DFT results

IGZO [P2/m, #10], Ga-site Os (Os_Ga), Ga and Zn ordered in rows, charge +2, spin 1/2, about Cs symmetry, nucleus: In with 6 O at 2.13 to 2.26 Å, 3.68 Å from the atom with the most spin, mean of 2 alike | HSE06 (remark: the isotropic part lacks core polarization) | principal ¹¹⁵In hyperfine value (smallest in size): 14.0 MHz | principal ¹¹⁵In hyperfine value (middle in size): 14.3 MHz | principal ¹¹⁵In hyperfine value (largest in size): 22.4 MHz
bixbyite In2O3 [Ia-3], C on O's site next to a vacancy of O, charge +1, spin 1/2, about C1 symmetry, nucleus: In with 1 C at 2.11 Å and 4 O at 2.11 to 2.26 Å, 2.11 Å from the atom with the most spin | HSE06 (remark: this charge is never the stable one; the isotropic part lacks core polarization) | principal ¹¹⁵In hyperfine value (smallest in size): -313 MHz | principal ¹¹⁵In hyperfine value (middle in size): -323 MHz | principal ¹¹⁵In hyperfine value (largest in size): -331 MHz